Computed values

SrPbAlNbO6 in F-43m, cubic
functional: GW (G0W0@PBEsol)
calculated band gap: 4.32 eV

CdI2-type silicon disulfide, -0.5% axial strain in the [11-20] direction
functional: r²SCAN+D3(BJ)
calculated band gap: 1.68 eV

Zn4Sn2TeSe5 in C2/m
functional: DFT-HSE06
calculated band gap: 0.00 eV

LaPd4Au in Cmmm
functional: HSE12s+SOC
calculated band gap: 0.00 eV

Ca4P2HI in R-3m
functional: DFT (LDA)
calculated band gap: 1.50 eV

LaWO4 in Cmmm, orthorhombic, with the lattice vectors of ScWO4
functional: PBEsol+SOC
calculated band gap: 0.00 eV

HfTi2V6Mn3 in Immm, orthorhombic, (001)-plane biaxial strain: -1.2%
functional: HISS
calculated band gap: 0.00 eV

Sc2PdCu2 in I4/mmm
functional: HSE03
calculated band gap: 0.00 eV

TlSbTeO6 in P312, trigonal, (0001)-plane biaxial strain: -1%
functional: HSEsol
calculated band gap: 3.11 eV

K4GaBr5 in I4, tetragonal
functional: r²SCAN0
calculated band gap: 5.27 eV

GaAl2B2N5 in Imm2, orthorhombic
functional: DFT-HSE06
calculated band gap: 3.98 eV

KIn2ClBr2 in I4/mmm, tetragonal
functional: DFT-PBEsol
calculated band gap: 1.33 eV